DFT results

crystal  symmetry  system  method  remark  result
W3MoS8  P-6m2  at 600 K  r2SCAN+rVV10  -  lattice thermal conductivity (a) 87 W/(m K); lattice thermal conductivity (b) 87 W/(m K); lattice thermal conductivity (c) 0.71 W/(m K)
Al₃Mn₂  P4₁32, no. 213  Al 2p level, reference: aluminium, in space group 225  r2SCAN meta-GGA  -  binding energy from the Fermi level 72.58 eV; binding energy shift -0.12 eV; initial state part of the shift -0.33 eV; screening part of the shift 0.21 eV
CuK₂Br₃  Pnma, no. 62  -  r2SCAN+rVV10  -  rms displacement along one axis at 0 K (K) 0.066 Å; rms displacement along one axis at 0 K (Cu) 0.061 Å; rms displacement along one axis at 0 K (Br) 0.053 Å
rubidium lithium molybdate  Cc, no. 9  -  r2SCAN meta-GGA  signs depend on the cell's orientation  second-harmonic coefficient (d33) -1.45 pm/V; second-harmonic coefficient (d12) -1.08 pm/V; second-harmonic coefficient (d13) 0.90 pm/V; second-harmonic coefficient (d31) 0.76 pm/V; second-harmonic coefficient (d32) 0.52 pm/V; second-harmonic coefficient (d11) 0.27 pm/V